{"formula": "Ir", "sg": "Fm-3m", "case": "Pd on Ir's site at the coherent twin boundary on (111)", "xc": "PBEsol on r²SCAN geometries", "remark": "not checked against measurements", "ΔE_seg (site adjacent to the fault plane, nearest position, negative = segregation favored) [eV]": -0.095}
{"formula": "GaSb", "sg": "F-43m, cubic", "case": "Sn_Ga at the (111) intrinsic stacking fault, charge state +1", "xc": "r2SCAN", "remark": "not checked against measurements", "dopant segregation energy at the site closest to the fault plane, taken from the side of the polar fault with the lower dopant energy, negative values meaning segregation is favored [eV]": -0.030}
{"formula": "Cu", "sg": "Fm-3m, cubic", "case": "Mo_Cu at the (111) intrinsic stacking fault", "xc": "RPBE on r²SCAN geometries", "remark": "not checked against measurements", "ΔE_seg (site adjacent to the fault plane, nearest position, negative = segregation favored) [eV]": 0.056, "segregation energy at the lowest-energy site near the fault (negative = bound) [eV]": -0.010}
{"formula": "Cu in place of one Si atom 3.0 Å below the Co/Si-terminated CoSi(100) surface", "xc": "BEEF-vdW on rescaled rev-vdW-DF2 geometries", "remark": "the same calculation in rev-vdW-DF2 missed its lab check on pure metals", "energy of segregation from the corresponding site 4.4 Å deep to this site (negative if favorable) [eV]": 0.01}
{"formula": "Ni-terminated δ-Ni2Si(100) with Cu substituted for one Si atom 0.6 Å below the surface", "case": "lattice parameters b < a < c", "xc": "rev-vdW-DF2", "remark": "this method missed its lab check on pure metals", "energy of segregation from the corresponding site 3.5 Å deep to this site (negative if favorable) [eV]": 0.31}
{"formula": "W", "sg": "Im-3m, cubic", "case": "Cu solute atom at an W lattice site, coherent TB on (112),", "xc": "PBEsol on r²SCAN geometries", "remark": "not checked against measurements", "ΔE_seg (site adjacent to the fault plane, nearest position, negative = segregation favored) [eV]": 0.032, "segregation energy at the lowest-energy site near the fault (negative = bound) [eV]": -0.464}
{"formula": "substitutional O at the Si site 2.5 Å below the Ni/Si-terminated NiSi(111) surface", "case": "indexed with b < a < c, O off-site after relaxation", "xc": "RPBE on rescaled rev-vdW-DF2 geometries", "remark": "the same calculation in rev-vdW-DF2 missed its lab check on pure metals; a whole plane shifted sideways, so it may depend on the slab's size; metastable, as the impurity lies over 1 eV lower away from the site; reference state: a whole plane shifted sideways, so it may depend on the slab's size", "energy of segregation from the corresponding site 4.9 Å deep to this site (negative if favorable) [eV]": -0.02}
{"formula": "IrAl", "sg": "Pm-3m", "case": "Fe on Al's site at the antiphase boundary on (110), with a shift of 1/2[1-11], after sliding sideways from the ideal structure", "xc": "RPBE on r²SCAN geometries", "remark": "not checked against measurements", "ΔE_seg (site adjacent to the fault plane, nearest position, negative = segregation favored) [eV]": 0.123, "segregation energy at the lowest-energy site near the fault (negative = bound) [eV]": 0.040}